Task: estimate the r2SCAN result for a configurationally random alloy of Sn0.25Hf0.75O2 (P2_1/c).
Answer: formation energy per atom -3.3 eV atom⁻¹

Q: What does r2SCAN give for a configurationally random alloy of LuAs0.5V0.5O4 (I4_1/amd)?
A: The formation energy per atom is -2.9 eV atom⁻¹.